Simulation summary

Compound, Space group, Case, Method, Remark, Result
"InGaZnO4 (amorphous, quench rate = 270 K/ps)", -, "Zn atom (bonded to 4 O at 1.91 to 1.95 Å), undefected host, quenched structure no. 3", LAK on r²SCAN geometries, such values missed their lab check; a learned potential made the glass, C_Q (e²qQ/h) of ⁶⁷Zn 13.2 MHz
(10-14) CoCl2, -, "reaction Co(C2H5)2* → Co vacancy + Co(C2H5)2(g) at a top Co atom (originally bonded to 5 Cl), cell area 1.49 nm²", RPBE//r²SCAN+rVV10, not checked against measurements; another spin state is close in energy; its electronic state is in doubt, energy change on desorption of the etch product 0.88 eV
Y3Ru, Pnma, "DFT-r2SCAN optimised structure, c0 < a0 < b0", r²SCAN + Boltzmann transport with a constant relaxation time, this method missed its lab check on Hall coefficients for a constant mean free path, low-field Hall coefficient R0 for H ∥ a at T = 295 K -4.55 ×10⁻¹⁰ m³/C; ordinary Hall coefficient for B ∥ b and ωcτ ≪ 1 at 295 K (RH < 0 for electrons) -6.51 ×10⁻¹⁰ m³/C; low-field ordinary Hall coefficient RH at 295 K for B ∥ c 2.61 ×10⁻¹⁰ m³/C; directional mean of the ordinary Hall coefficient for ωcτ ≪ 1 at 295 K (RH < 0 for electrons) -2.82 ×10⁻¹⁰ m³/C
2H-MoS2, P63/mmc, "point defect H_i, 2H polytype, at the measured lattice, charge -1, atom: S with 3 Mo at 2.39 to 2.41 Å, 4.5 Å from the defect", PBEsol ΔSCF on r²SCAN geometries, "such values missed their lab check, which had only other elements", S 2p binding energy shift with respect to the pristine bulk -0.44 eV
hexagonal La2O3, P-3m1, "Zr on La's site, net spin 0 μB at charge +1 and 1 μB at charge 0, in a metastable form at charge +1", DD-r²SCAN, the host also self-traps holes; such values missed their lab check, "Eem^vert (h⁺ capture, initial q = 0) 4.06 eV"
Ni_i in amorphous Si3N4, -, "charge state +2, EF at midgap, averaged over the lowest-energy site of each cell", DD-PBE0 on r²SCAN geometries, not checked against measurements; a learned potential made the glass; the guest binds to a flaw of the glass in some cells, solution energy relative to a free Ni atom -1.89 eV
aqueous species VF(H2O)5²⁺, -, "geometry: octahedral, multiplicity: 3", B3LYP-D4/C-PCM with no outer waters, -, length of the O–H bond to the most positive H atom 0.973 Å; ZPE 329.8 kJ/mol; coordination number of vanadium 6
hydroxylated wurtzite ZnO(0001) (5.6 bridging OH/nm²), -, "C atom (in C2H3O2; bonded to 3 H and C) of reacted acetic acid (split into C2H3O2 (on Zn) and H (on O)), coverage 0.92 × 10¹⁴ cm⁻²", PBEsol ΔSCF on r²SCAN+rVV10 geometries, the slab has an unscreened polarization field; the slab's own field lowers the top's lines by roughly 0.2 eV against the substrate's; other products may be lower, BE(C 1s) relative to E_vac of the surface prior to adsorption (single-line experimental calibration) 289.00 eV
"Si(100)-(2×1), with one F on each dimer atom", -, "etch step (*Si)2(*SiF)CF → the surface without it + CF2(g) (CF2 leaving, with its neighbour's F; C in place of the reacting Si atom), 1.18 nm² cell", RPBE//r²SCAN+rVV10, r2SCAN+rVV10 missed its lab check on desorption; for the first to leave a perfect terrace, rxn energy (to sep. products) 5.43 eV
TiN, Fm-3m, [110] tensile deformation with full transverse and shear relaxation, DFT-PBEsol, -, "σ_true (tension, ε = 1%) 4.65 GPa; σ_true (tension, ε = 2.5%) 11.1 GPa; σ_true (tension, ε = 5%) 20.8 GPa; σ_true (tension, ε = 7.5%) 29.1 GPa; σ_true (tension, ε = 10%) 36.1 GPa; σ_true (tension, ε = 12.5%) 42.0 GPa"
"tetragonal (P42/nmc) phase of ZrO2 doped with Al on 6.25% of cation sites, with 1.56% of the O sites vacant for charge compensation", -, "in-plane cell vectors of the polar phase's (001) plane scaled by 0% biaxial strain, own orientation of lowest energy, one special quasi-random Zr30Al2O63 cell", r²SCAN+rVV10, not checked against measurements, "shortest cell edge in the pseudocubic setting 5.044 Å; pseudocubic lattice parameter bpc, with apc ≤ bpc ≤ cpc 5.065 Å; longest edge of the pseudocubic cell 5.257 Å"
"splitting of the germanium–oxygen bond of Ge(OH)3-OSi(OH)3, a cluster mimicking the oxide formed from SiGe, by a water molecule in aqueous solution", -, "associative pathway in pure water, 3 extra explicit H2O", PBE0-D3(BJ)/SMD//B3LYP-D4, this method missed its lab check, activation free energy at 25 °C (largest rise from the reactants or any earlier minimum) 45.2 kJ/mol; decadic logarithm of the Eyring–Polanyi rate per bond in s⁻¹ at 25 °C in neat water 4.9